First-principles data

1. gaseous OCH3⁺, singlet, rearranged, cation of: methoxy radical: ωB97X-D3(BJ) zero-point energy 1.112 eV, harmonic frequency of the softest vibrational mode 1025 1/cm, maximum harmonic vibrational wavenumber 3622 1/cm
2. hydroxylated wurtzite ZnO(0001) surface with 5.6 OH per nm² in bridge sites, surface O atom (bonded to 2 H and Zn; donating 2 H bonds to O; 0.6 Å above the adsorbate-free surface's top heavy atom) beside reacted BCl3 (split into BCl (on O) and 2 × Cl (on Zn)), coverage 0.92 per nm²: PBEsol ΔSCF on r²SCAN+rVV10 geometries (remark: its lab check passed, but had no case like this; the slab has an unscreened polarization field; the slab's own field lowers the top's lines by roughly 0.2 eV against the substrate's; other products may be lower) O 1s BE (vs. E$_{vac}$ of the adsorbate-free surface, one-point calibration to experiment) 536.08 eV, ΔBE(O 1s) vs. the substrate peak 2.55 eV
3. amorphous InGaZnO$_{4}$ quenched at 270 K/ps, 24 Zn atoms, defect-free, quenched sample 8: r²SCAN with semicore states (remark: such values missed their lab check; a learned potential made the glass) all-site mean magnitude of C_Q (eQV_zz/h) for ⁶⁷Zn 27.4 MHz, site-averaged magnitude of the ⁶⁷Zn NMR quadrupolar coupling C_Q (19 sites with 4 O in the first coordination shell) 27.5 MHz, site-averaged magnitude of the ⁶⁷Zn NMR quadrupolar coupling C_Q (4 sites with 5 O in the first coordination shell) 21.6 MHz
4. β-Si$_{3}$N$_{4}$, pair made of a hydrogen interstitial defect and a silicon vacancy, charge -3, Cs symmetry, local vibrational mode: the 2nd highest of 2 found about its light atoms, a bend or wag of H across its bond to N: r²SCAN harmonic ¹⁴N → ¹⁵N isotope shift for an N atom 1.03 Å from the defect H atom -13.1 1/cm
5. sinoite (Si$_{2}$N$_{2}$O), pair made of a nitrogen vacancy and boron replacing silicon, charge -1, spin 1/2, about C1 symmetry, nucleus: N with 3 Si at 1.71 to 1.83 Å, 3.2 Å from the atom with the most spin: HSE06 (remark: this charge is never the stable one) ¹⁴N HFC principal value A$_{ii}$ (lowest in magnitude) 26.6 MHz, intermediate-magnitude principal value of the ¹⁴N hyperfine tensor 26.9 MHz, largest-magnitude principal value of the ¹⁴N hyperfine tensor 31.6 MHz, core spin-polarisation contribution to the ¹⁴N Fermi contact term -0.90 MHz
6. hydroxylated α-cristobalite SiO$_{2}$(101) (single silanols, 4.9 OH/nm²), band of the rock of CH3 bonded to N (the 3rd highest in wavenumber of 3 such; 4 modes per cell) at the reacting site before the step O-Hf(C5H5)(NMe2)2* → O-HfH(C5H5)(NMe2)* + MeN=CH2 (earlier: HfCp(NMe2)3 binds at O-H and loses NMe2 as HNMe2), 1.6 nm² cell: r²SCAN+rVV10 (remark: such values missed their lab check in r2SCAN+rVV10) harmonic vibrational frequency of the band's lowest mode 1070 1/cm, harmonic frequency ω of the band's highest-frequency mode 1104 1/cm, vibrational wavenumber (harmonic, probing field normal to the surface) 1081 1/cm, harmonic vibrational frequency (E ∥ surface) 1076 1/cm
7. O on N's site in a stack of monoclinic ZrO2(010) between TiN(001) electrodes with 5.5 more O per nm², in the electrode's outer plane at interface 1, at a site bonded to 5 Ti, 9.2×10¹³ per cm²: HSE06 (remark: one site in one model) oxygen Bader charge -1.39 e
8. 0.5 ML O(3-fold hollow)/Mo(110)-(2×1), C atom (bonded to 3 H and C) of intact adsorbed BuNH2, coverage 0.89 per nm²: r²SCAN on r²SCAN+rVV10 geometries atoms-in-molecules (AIM) charge on C in the ground state 0.00 e
9. Cu (space group #225), freestanding 0.25 nm (110) film, 2 atomic layers, 300 K, current along [001]: r²SCAN (remark: not checked against measurements) ballistic-limit G/W 4.42 G₀/nm, ballistic conductance per unit cross-sectional area 1.36 ×10¹⁵ S/m², Sharvin conductance per unit area relative to the bulk value 1.22, CRTA conductivity divided by the bulk value at identical τ 1.20
10. gas-phase reaction GaH2Me → GaH + CH4: transition-state theory on ωB97M(2)//PBE0-D3(BJ) (remark: not checked against measurements) lg(k∞/s⁻¹) at T = 200 °C -16.8, lg(k∞/s⁻¹) at T = 300 °C -11.4, lg(k∞/s⁻¹) at T = 400 °C -7.5
11. the aqueous cleavage of the B-O bond of B(OH)2-OSi(OH)3 (a cluster model of borosilicate glass) by water (helped by H2PO4⁻), 3 further explicit waters, etchant at 1 mol/L, associative path: ωB97M-V/SMD//B3LYP-D4 (remark: this method missed its lab check; the change with temperature is unreliable) Δ‡G at 80 °C (greatest increase from the reactants or any preceding local minimum) 44.1 kJ/mol, log10 of the Eyring rate constant per bond (s⁻¹) at 80 °C and 1 M etchant 6.3, Δ‡G at 160 °C (greatest increase from the reactants or any preceding local minimum) 61.7 kJ/mol, log10 of the Eyring rate constant per bond (s⁻¹) at 160 °C and 1 M etchant 5.5
12. gaseous Co(acac)2⁺, quintet, cation of: bis(acetylacetonato)cobalt: ωB97X-D3(BJ) Hirshfeld partial charge on cobalt 0.65 e, Hirshfeld charge on each acetylacetonato ligand 0.17 e, spin population (Hirshfeld) of the cobalt atom 3.08, Hirshfeld spin population on each acetylacetonato ligand 0.46
13. clean silicon (001) 2×1 surface with one phosphorus atom in the nearest like top-layer site not bonded to the site, reaction SiH3CH3(g) → SiH2CH3* + H* (dissociative adsorption) at the two atoms of one dimer (bare Si and bare Si), 2.36 nm² cell: r²SCAN+rVV10 (remark: not checked against measurements) E$_{ads}$ before reaction (negative = bound) -0.62 eV, ΔE$_{rxn}$ from the separated reactants to the product -2.39 eV
14. O vacancy near the amorphous Al$_{2}$O$_{3}$/amorphous InGaZn$_{4}$O$_{7}$ interface, 5.1 Å into the amorphous Al2O3 from interface 2, total charge +1, reaction: H in the O vacancy → the vacancy + H on a nearby anion: r²SCAN (remark: one path at one site in one model; may include a change elsewhere in the stack; not checked against measurements) energy barrier from the initial state to the transition state 2.50 eV, E$_{a}$,rev 0.95 eV, energy of reaction (final minus initial state) 1.55 eV
15. cubic diamond (C), substitutional lanthanum atom, charge -1, no free-carrier scattering, 1e20 defects/cm³, 300 K, relaxation-time approximation: PBEsol (partly with r²SCAN force constants) + T-matrix and Boltzmann transport (remark: the same calculation in r2SCAN missed its lab check on dopants that give free carriers; from a small supercell, whose images affect the defect strongly) phonon frequency at 50% cumulative lattice thermal conductivity 12 THz, phonon mean free path Λ corresponding to a normalized cumulative thermal conductivity of 50% 130 nm
16. a-Al$_{2}$O$_{3}$ slab with 7.2 surface OH per nm², reaction PH2(tBu) → PH(tBu)* + H* (PH2(tBu) = (tert-butyl)phosphine), 1.11 nm² cell: r²SCAN+rVV10 (remark: not checked against measurements; one patch of a glass that a learned potential made; the slab has a lower form) adsorbed-product state energy with respect to the isolated reactants 1.32 eV
17. hydroxylated ($\bar{1}$11) surface of monoclinic HfO$_{2}$ with 2.3 terminal and 2.3 bridging OH groups per nm², surface Hf atom (bonded to 5 O, and to O of the adsorbate; 1.5 Å below the adsorbate-free surface's top heavy atom) beside intact adsorbed butanal, coverage 0.76 per nm²: PBEsol ΔSCF on r²SCAN+rVV10 geometries (remark: its lab check passed, but had no case like this; a bond of the surface opens; less sure for a transition metal in a compound) ΔBE(Hf 4f7/2) vs. the substrate peak -0.15 eV
18. Si$_{4}$O$_{5}$N$_{2}$ (amorphous), reaction Si-O + H2O → Si-OH + H-O of one molecule with one Si-O bond, lowest found in a search over such bonds: r²SCAN+rVV10 (remark: this method missed its lab check on reaction energies; a learned potential made the glass) reaction energy ΔE referenced to the isolated molecule and the bare glass, negative if favorable -1.21 eV
19. Pt$_{2}$Si (space group #139), chlorine interstitial defect: PBEsol + defect scattering theory (remark: not checked against measurements; a host atom left its site as it relaxed; may depend on the cell's size; spin-orbit coupling would change it) orientationally averaged specific residual resistivity (dilute limit) 22.3 μΩ cm per at.%
20. tantalum- and nitrogen-doped TiO$_{2}$ anatase (1 Ta in place of titanium and 1 N in place of oxygen in 8 formula units), lowest arrangement found, stress-free, space group Cm: r²SCAN+rVV10 (remark: not checked against measurements) Ta-site ECoN 5.9, greatest distance of any Ta atom from its ideal site 0.03 Å, greatest distance of any O atom from its ideal site 0.05 Å, greatest distance of any N atom from its ideal site 0.03 Å
21. ZrSiO4 (space group I41/amd), Ga on Zr's site, in the growth that favours it most, with chemical potentials relative to the elements of -3.57 eV for Ga and -9.29 eV for Zr: r²SCAN with HSE06 band edges + a polaron self-interaction correction (remark: not checked against measurements) E$_{f}$(q = 0, E$_{F}$ = E$_{VBM}$) 3.43 eV
22. interstitially incorporated O$_{2}$ molecule in amorphous indium-gallium oxide (In:Ga molar ratio of 3:1), charge 0, as a triplet O2 molecule, with O bonded to no metal, and O bonded to no metal: r²SCAN (remark: a learned potential made the glass) d(O–O) 1.210 Å, ω$_{max}$ of the defect (harmonic, host fixed) 1532 1/cm, ⟨q$_{Bader}$⟩ of those O atoms -0.07 e
23. ZrRhSn (space group #190), r2SCAN structure: r²SCAN + SOC ρ₀λ product along a (constant mean free path approximation) 99.6 ×10⁻¹⁶ Ω m², (ρ₀λ)_c, constant mean free path 15.5 ×10⁻¹⁶ Ω m², resistivity scaling figure of merit ρλ (constant-λ approximation, from orientation-averaged σ) 35.4 ×10⁻¹⁶ Ω m²
24. interstitial H near the interface of amorphous HfO2 on amorphous InGaZn4O7, 2.7 Å into the amorphous HfO2 from interface 1, bonded to 1 O at charge +1, bonded to 1 Ga + 1 Zn at charge -1: HSE06 (remark: one site in one model; a metastable level; its depth differs with its charge; this method missed its lab check) (0/-1) charge transition level above the VBM of amorphous InGaZn$_{4}$O$_{7}$ 1.26 eV, E$_{c}$ − E(0/-1), amorphous InGaZn$_{4}$O$_{7}$ 1.21 eV, (0/-1) charge transition level above the VBM of amorphous HfO$_{2}$ 1.05 eV, E$_{c}$ − E(0/-1), amorphous HfO$_{2}$ 4.51 eV